First-principles data

## low-density non-crystalline InGaZnO4 (mass density 5.24 g/cm³), Zn atom (bonded to 4 O; 2.67 Å from the defect) at an O vacancy (charge +2; the missing O was bonded to 1 In, 1 Ga and 1 Zn; nearest metals In at 2.5 Å, Zn at 2.7 Å, Ga at 2.8 Å, Zn at 3.0 Å and In at 3.1 Å)
r2SCAN meta-GGA results
remark: not checked against measurements; a learned potential made the glass; without the cell's charged background, about 0.2 eV higher per unit of positive charge; with the core hole its sign may differ
initial-state zinc 1s core-electron binding energy minus its mean value in the film without defects: 0.32 eV
initial-state zinc 1s core-electron binding energy minus that of the same atom without the defect: 0.27 eV